First-principles data

AlBAs2 (R3m), (11-20) surface, 3.7 Å film
functional: SevenNet-l3i5 (machine-learned potential)
surface energy: 0.37 J/m²

(11$\bar{2}$0)-oriented rhombohedral Zr$_{2}$CN surface (R$\bar{3}$m), d$_{slab}$ = 9.8 Å
functional: MACE-MPA-0 (machine-learned potential)
surface energy: 2.81 J/m²